Calculated properties

- short-circuited metal-insulator-metal stack (metal: Ag(111), insulator: wurtzite Ga0.67Sc0.33N(0001)), 8 cation layers thick, ordered alloy with zigzag minority-cation chains, fcc Ag strained to match the film, abrupt interfaces, single domain, layers numbered from the interface the polarization points away from: r2SCAN+rVV10 (remark: not checked against measurements) out-of-plane polar shift between the cation and anion sublattices at cation layer 1 0.57 angstrom, out-of-plane polar shift between the cation and anion sublattices at cation layer 2 0.55 angstrom, out-of-plane polar shift between the cation and anion sublattices at cation layer 3 0.56 angstrom, out-of-plane polar shift between the cation and anion sublattices at cation layer 4 0.56 angstrom, out-of-plane polar shift between the cation and anion sublattices at cation layer 5 0.56 angstrom, out-of-plane polar shift between the cation and anion sublattices at cation layer 6 0.56 angstrom
- polar o-phase (Pca21) Hf0.5Zr0.5O2 (111) layer between two grounded Pt (111) contacts, 6 cation planes thick, ordered alloy, fcc Pt strained to fit the film, abrupt single-domain model, polarization counted from cubic fluorite, polarized from bottom to top, with one O vacancy just under cation plane 3 from the bottom (by its place in the cubic fluorite), on a site that is threefold in the bulk, one per 45 Å², neutral cell, planes counted from the interface that the polarization points away from: r2SCAN+rVV10 (remark: not checked against measurements; an electrode reconstructed; the defect may be spread over several sites) out-of-plane polar shift between the cation and anion sublattices at cation layer 1 -0.26 angstrom, out-of-plane polar shift between the cation and anion sublattices at cation layer 2 -0.17 angstrom, out-of-plane polar shift between the cation and anion sublattices at cation layer 3 0.11 angstrom, out-of-plane polar shift between the cation and anion sublattices at cation layer 4 0.14 angstrom, out-of-plane polar shift between the cation and anion sublattices at cation layer 5 0.17 angstrom, out-of-plane polar shift between the cation and anion sublattices at cation layer 6 0.23 angstrom
- Ru/o-HfO2/Ru stack in short circuit ((111)-oriented Pca2_1 film, (0001)-oriented metal), 6 cation planes thick, hcp Ru strained to fit the film, abrupt single-domain model, polarization counted from cubic fluorite, with 1/2 H added for each outermost cation at its top interface, polarized away from the top interface, planes counted from the interface that the polarization points away from: r2SCAN+rVV10 (remark: not checked against measurements) out-of-plane polar shift between the cation and anion sublattices at cation layer 1 0.17 angstrom, out-of-plane polar shift between the cation and anion sublattices at cation layer 2 0.18 angstrom, out-of-plane polar shift between the cation and anion sublattices at cation layer 3 0.17 angstrom, out-of-plane polar shift between the cation and anion sublattices at cation layer 4 0.17 angstrom, out-of-plane polar shift between the cation and anion sublattices at cation layer 5 0.17 angstrom, out-of-plane polar shift between the cation and anion sublattices at cation layer 6 0.22 angstrom
- polar o-phase (Pca21) ZrO2 (111) layer between two grounded Pd (111) contacts, N = 6 cation planes, face-centred cubic Pd strained to the film, sharp interfaces, monodomain, P measured from the cubic fluorite phase, planes counted along P: r2SCAN+rVV10 (remark: not checked against measurements) out-of-plane polar shift between the cation and anion sublattices at cation layer 1 0.14 angstrom, out-of-plane polar shift between the cation and anion sublattices at cation layer 2 0.17 angstrom, out-of-plane polar shift between the cation and anion sublattices at cation layer 3 0.16 angstrom, out-of-plane polar shift between the cation and anion sublattices at cation layer 4 0.16 angstrom, out-of-plane polar shift between the cation and anion sublattices at cation layer 5 0.16 angstrom, out-of-plane polar shift between the cation and anion sublattices at cation layer 6 0.21 angstrom
- ferroelectric o-phase (Pca21) Hf0.5Zr0.5O2 (001) layer between two grounded Ta-terminated TaN (111) contacts, 8 cation planes thick, ordered alloy, rock-salt TaN strained to fit the film, abrupt single-domain model, polarization counted from cubic fluorite, with 1/2 O added and 1/2 H added for each outermost cation at its top interface, polarized away from the top interface, planes counted from the interface that the polarization points away from: r2SCAN+rVV10 (remark: not checked against measurements; an electrode reconstructed) out-of-plane polar shift between the cation and anion sublattices at cation layer 1 0.39 angstrom, out-of-plane polar shift between the cation and anion sublattices at cation layer 2 0.34 angstrom, out-of-plane polar shift between the cation and anion sublattices at cation layer 3 0.35 angstrom, out-of-plane polar shift between the cation and anion sublattices at cation layer 4 0.35 angstrom, out-of-plane polar shift between the cation and anion sublattices at cation layer 5 0.35 angstrom, out-of-plane polar shift between the cation and anion sublattices at cation layer 6 0.36 angstrom
- ferroelectric o-phase (Pca21) Hf0.5Zr0.5O2 (001) layer between two grounded Ti-terminated TiN (111) contacts, 8 cation planes thick, ordered alloy, rock-salt TiN strained to fit the film, abrupt single-domain model, polarization counted from cubic fluorite, with Ta in place of all the outermost cations and 1/2 O added for each outermost cation at its top interface, polarized away from the top interface, planes counted from the interface that the polarization points away from: r2SCAN+rVV10 (remark: not checked against measurements; the film became distorted at an interface) out-of-plane polar shift between the cation and anion sublattices at cation layer 1 0.11 angstrom, out-of-plane polar shift between the cation and anion sublattices at cation layer 2 0.21 angstrom, out-of-plane polar shift between the cation and anion sublattices at cation layer 3 0.24 angstrom, out-of-plane polar shift between the cation and anion sublattices at cation layer 4 0.25 angstrom, out-of-plane polar shift between the cation and anion sublattices at cation layer 5 0.24 angstrom, out-of-plane polar shift between the cation and anion sublattices at cation layer 6 0.24 angstrom